triclinic Ti3Fe3Mn2O12 (space group P1), transition: Curie | r²SCAN+U fit to orders | mean-field Curie temperature from energy mapping: 401 K | Curie-Weiss temperature from energy mapping: -416 K
KFeO2 (space group P212121), transition: Néel | r²SCAN+U fit to orders, Monte Carlo | Néel temperature from energy mapping: 810 K; vs observed: KFeO2 (Pbca): Néel temperature = 983 K
tetragonal W2LuLiO8 (space group I-4) | hybrid DFT (HSE06) | calculated E_gap: 5.20 eV
IrCd2 (space group P4/mmm) | DFT (r2SCAN) | volume per atom: 20.9 Å³ per atom